Calculated properties

Fe₃RuY₂ (#194) by GGA-PBEsol => mean atomic volume 15.6 Å3/atom
CoGe2 (I4/mcm) by PBEsol+DMFT => calculated band gap Eg 0.00 eV [expt.: CoGe2 (phase not stated): band gap 0 eV (metallic, no gap)]
Fe₃Ta (#221) by SevenNet-0 (machine-learned potential) => mean atomic volume 13.0 Å3/atom
TbAgTe2 (P-421m), (100) surface, 6.9 Å film by HISS (remark: not the ground state) => E_vac − E_CBM 3.93 eV
ceria (CeO₂) by HSE => calculated widest DOS gap near the Fermi level EF 3.604 eV, calculated electronic gap between occupied and empty levels 3.604 eV [expt.: band gap 3.2 eV (approximate value)]
α-Zn₃BPO₇, substitutional S on the O site (S_O) (site 1 of 9), 1 in 28 by HSE => lattice parameter a 9.690 angstrom, b lattice parameter 12.92 angstrom, unit-cell parameter c 4.938 angstrom, average distance from the dopant site to its nearest neighbor 2.045 angstrom, per-atom volume change ΔV/V0 1.275 %
HgMg₃S₄ (#65), substitutional As on the S site (As_S) (next to 2 Hg and 4 Mg), 1 in 16 by HSE => calculated electronic gap between occupied and empty levels 0.000 eV
TiCaF₆ (#148), substitutional vanadium on the Ti site, 1 in 4 by mBEEF (remark: doubtful) => total magnetic moment per cell 1 μB
Ga₂Ni₅Si (#139), neutral Si antisite on the Ni site (Si_Ni) (next to 8 Ni and 4 Si), 32-atom cell, from the pure elements by AM05 (remark: doubtful: it includes the strain energy of another functional's geometry) => E_f -0.48 eV
La2Ti2SiO9 (C2/m) by PBE0-1/3 => calculated widest DOS gap near the Fermi level EF 5.798 eV, calculated electronic gap between occupied and empty levels 5.798 eV
AgCu4Al3 (Pmma) by HSE => mean density of states in a window of roughly ±0.4 eV centred on EF 0.197 states/eV per atom
Ag₄CuPt (#12) by r²SCAN => mass per unit volume 11.95 g/cm^3, avg. NN distance rNN 2.769 angstrom, lattice parameter a 9.421 angstrom, b lattice parameter 2.843 angstrom, unit-cell parameter c 7.863 angstrom, β (conventional cell) 114.4 °
AgLaCaSe₃(010) surface (#11), 8.3 Å film by r²SCAN => surface energy γ 0.55 J/m^2
Cu4In3AlSe8 (P1) by r²SCAN-L => calculated electronic gap between occupied and empty levels 0.192 eV
beta-Ta₂N, substitutional Ba on the Ta site (Ba_Ta), 1 in 18 by rev-vdW-DF2 (remark: doubtful: it includes the strain energy of another functional's geometry) => ΔE_sub 6.23 eV
Zr2NbTe6 (C2/m), sheet, 1 layer by r²SCAN+D3(BJ) => avg. NN distance rNN 2.856 angstrom, thickness between the outermost atoms 3.642 angstrom, lattice parameter a 3.876 angstrom, b lattice parameter 20.13 angstrom
In₈PAs₇ (#25), substitutional Se on the As site (Se_As) (site 5 of 5), 1 in 14 by optB88-vdW (remark: doubtful: it includes the strain energy of another functional's geometry) => ΔE_sub -0.22 eV
HfSc₂P₂ (#127) by HSE (remark: doubtful: it includes the strain energy of another functional's geometry) => enthalpy of formation -1.31 eV/atom
Sc₄CP₂(010) surface (#55), 15.5 Å film by HSE (remark: doubtful: it includes the strain energy of another functional's geometry) => surface energy γ 1.67 J/m^2
Cr₃MoV₄ (#47), neutral vanadium-site vacancy (v_V) (next to 4 Cr and 4 Mo), 32-atom cell, from the pure elements by HSE (remark: doubtful: it includes the strain energy of another functional's geometry) => E_f 3.84 eV
GaBNP (#12), nanosheet, 3 layers by r²SCAN+D3(BJ) => cleavage energy Ecl 0.50 J/m^2
Zn₅FeSc₆ (#71) by MACE-MPA-0 (machine-learned potential) => bulk modulus B0 67 GPa
MoBr₂Cl₂ (#12) by r²SCAN+rVV10 => Poisson's ratio (Voigt–Reuss–Hill average) 0.285
YInSe3 (R3m), I substituting for Se (next to 1 In), 1 in 21 by r²SCAN+rVV10+SOC (remark: doubtful: it includes the strain energy of another functional's geometry) => ΔE_sub 0.32 eV
TaNb7 (I4/mmm), neutral Nb-on-Ta antisite, 32-atom cell by GGA-PBEsol => mean density of states in a window of roughly ±0.4 eV centred on EF 1.393 states/eV per atom
Cd₃SSeTe (#44) by PBE0 => calculated band gap Eg 2.05 eV
BiAgCa(101̄0) surface (#186), 8.3 Å film by r²SCAN => E_vac − E_CBM 4.05 eV
Cr₄TaSc (#216) by r²SCAN+rVV10 => mean density of states in a window of roughly ±0.4 eV centred on EF 0.585 states/eV per atom
Ga₄Co₂Hf₃ (#143) by LDA => mean density of states in a window of roughly ±0.4 eV centred on EF 0.522 states/eV per atom
Ag₂La₅Sb (#140), substitutional Mg on the Ag site (Mg_Ag), 1 in 8 by r²SCAN => ΔE_sub 0.57 eV
Al₈CoSc₂ (#123), neutral interstitial C atom (Cᵢ), 33-atom cell by MS1 => mean density of states in a window of roughly ±0.4 eV centred on EF 0.298 states/eV per atom
AuCoIr₁₀ (#12) by OFR2 => mean density of states in a window of roughly ±0.4 eV centred on EF 1.204 states/eV per atom